Computed values

Ni₆Zn₂N in Fm3̄m, (111) surface, 12.5 Å film; HSE06; density of states within about 0.2 eV of the Fermi energy: 0.287 states/eV per atom
AgInSnTe₄ in I4̄, Nb_Sn defect, 1 in 5; HSE06; computed max. energy gap near E_F: 1.027 eV; computed energy separation between the highest filled and lowest empty states: 1.027 eV; total spin magnetic moment of the cell: 1 Bohr magnetons; maximum local spin moment: 0.793 Bohr magnetons
La₂Ni₂O₅ in P4₂/m; PBEsol; shear modulus (VRH average): 62.35 GPa; Young's modulus (Voigt–Reuss–Hill average): 163.9 GPa; C11: 224.4 GPa; C12: 111.0 GPa; C13: 89.20 GPa
scheelite-type strontium molybdate in I4₁/a, Al_Mo defect, 1 in 4; r2SCAN; substitutional energy: 5.33 eV
Rb₄PtAsP in C2/m; MACE-MPA-0 (machine-learned potential); E_form: -0.38 eV atom⁻¹
TaRh₂ in I4₁/amd, (001) surface, 17.9 Å film; r2SCAN; E_vac − E_F: 4.79 eV
SrFeO₆I in P312, (112̄0) surface, 7.8 Å film; HSE06 (remark: not the ground state; doubtful: two programs disagree under PBEsol); magnetization M: 0.41 μ_B/atom
Sc₃RuPd₂ in P4/mmm, neutral Va_Ru defect, 24-atom cell, from the pure elements; MS0 (remark: doubtful: it includes the strain energy of another functional's geometry); defect formation energy: 1.81 eV